Calculated properties

interstitial-type O defect near the boundary of non-crystalline HfO2 on non-crystalline InGa3Zn2O8, 0.2 Å into the amorphous InGa3Zn2O8 layer from interface #1, charge-0 geometry bonded to 1 Hf + 1 O + 1 Zn, charge--2 geometry bonded to 1 Hf + 1 In + 1 Zn
functional: HISS
remark: one site in one model; includes a wider rearrangement of the stack; the defect moves or rebonds away from this site; not converged with the cell's size; its depth differs with its charge; the same calculation in HSE06 missed its lab check
effective electron correlation energy, U_eff, of the defect in charge state -1: -0.13 eV

In vacancy near the interface of In0.5Ga0.5As strained in-plane to the InP(001) lattice, 8.1 Å into the In0.5Ga0.5As from interface 1, site bonded to 4 As
functional: HSE06
remark: one site in one model; this method missed its lab check
effective electron correlation energy, U_eff, of the defect in charge state -2: 0.24 eV